Computed values

compound  symmetry  case  theory  result
MnCo₄In  F4̄3m  neutral Co-on-Mn antisite (Co_Mn), 24-atom cell, from the pure elements  r2SCAN+rVV10  ΔEf 1.1 eV
A15 Mo3Al  Pm-3n  Zn substituting for Al, 1 in 8  HSE06  energy of substitution 1.1 eV
Ca₉Sn₃O₂  P3̄m1  -  r2SCAN+D3(BJ)  calculated largest gap near EF 0.310 eV; calculated electronic gap between occupied and empty levels 0.310 eV
SrVNiAs2  I-4m2  Zn substituting for Ni, 1 in 5  r2SCAN  cell parameter a 3.981 angstrom; c 12.69 angstrom; avg. dopant–NN distance (4 neighbors) 2.520 angstrom; ΔV/V (per-atom volumes) 1.778 %
Ta₁₂Cr(101̄1) slab  R3̄m  4.6 Å film  r2SCAN  specific surface energy 2.6 J/m²
ZrNi4Ga  F-43m  neutral Ga-on-Zr antisite, 24-atom cell  PBEsol  electronic density of states near the Fermi level (within about 0.4 eV) 0.748 states/eV per atom
Sr₂CoPtO₆  I4/m  -  PBEsol  lowest ω_opt(Γ) (< 0 if imaginary) -123.7 1/cm
Sc₄Ir₂Rh  R3̄m  -  optB88-vdW  electronic density of states near the Fermi level (within about 0.2 eV) 0.550 states/eV per atom